First-principles data

Al on Hf's site next to Si on Hf's site in HfZrO4 (Pc) (polar orthorhombic phase, Hf and Zr in alternate (001) planes, charge -1, C1 symmetry) was studied in DFT (r2SCAN), where its average Si–O bond length over 4 bonds to the defect Si equals 1.658 Å and its total magnetic moment (spin contribution) equals 0 μ_B.
Within RPBE//rev-vdW-DF2, the reaction NiCp(NO)* → Ni(Cp)* + NO* on Si-terminated NiSi2(111) precovered with 7.8 H per nm² (1.15 nm² cell) (remark: the layer rearranges into a higher form than its reference, and a lower one may exist; the reactant is unbound in this method, so this means little) is found to have a forward activation barrier from the adsorbed reactant of 0.59 eV.
Within optB88-vdW//rev-vdW-DF2, NbBr5 adsorbed on the Si-terminated NbSi2(10-12) surface precovered with 13.7 Si atoms/nm² (1.53 nm² cell) (remark: the same calculation in rev-vdW-DF2 missed its lab check on clean surfaces; the surface itself rearranges; an adsorbed state may be short-lived; it may split as it lands; the layer has a lower arrangement that the search missed) is found to have a change in adsorbate binding energy from the clean surface (positive = weakened, negative = strengthened) of 0.79 eV.
The P(i) defect in sinoite (Si2ON2) was studied in r²SCAN with HSE06 band edges (remark: a lower state may be missing; an unsure finite-size correction; the host's gap may be too narrow), where its (−/3−) CTL below the CBM equals 1.25 eV.
The I(Te) defect in rhombohedral Bi2Te3 (on the 3a site with 6 Bi neighbours at a mean 3.27 Å, with the pure elements as reservoirs) was studied in r²SCAN+rVV10 with HSE06 band edges (remark: not checked against measurements), where its formation energy ΔEf with the Fermi level at the center of the bandgap equals -0.18 eV and its favoured charge state with the Fermi energy at the middle of the band gap equals 1 e.
A Ga atom (bonded to 4 O; 2.94 Å from the defect) at interstitial H (charge -1; as a hydroxyl; nearest metals Ga at 2.2 Å, Ga at 2.3 Å, Ga at 2.3 Å, Ga at 2.6 Å and Ga at 2.7 Å) in amorphous InGaO_x (In/Ga = 1/5) was studied in HSE06 on r²SCAN geometries (remark: such values missed their lab check; a learned potential made the glass; metals trap two of the electrons, and in HSE06 such forms are almost never as stable as charge +1; includes a lasting rearrangement of the glass; the sign means little, as η is near 1), where its quadrupole interaction constant C_Q of the ⁷¹Ga nucleus equals -20.7 MHz.
A C atom (in C4H12NSi; bonded to 3 H and N; one of 2 alike) of reacted SiMe2(NMe2)2 (split into C4H12NSi (on Al and N) and C2H6N (on Al)) on bare AlN(10-10) (coverage 1.08 per nm²) was studied in HSE06 ΔSCF on r²SCAN+rVV10 geometries (remark: not checked against measurements; other products may be lower), where its C 1s binding energy shift relative to C bonded to 3 H and one N in gas-phase SiMe2(NMe2)2 equals -0.04 eV.
a lone Nb adatom at a square-microfaceted A step on Re(0001) was studied in transition-state theory on PBEsol with r²SCAN+rVV10's prefactor (remark: the same calculation in r2SCAN+rVV10 missed its lab check on barriers), where its hopping rate per path for step descent at 25 °C equals 0.0011 s⁻¹, its hopping rate per path for step descent at 100 °C equals 1.3 s⁻¹, its hopping rate per path for step descent at 250 °C equals 4400 s⁻¹ and its hopping rate per path for step descent at 400 °C equals 400000 s⁻¹.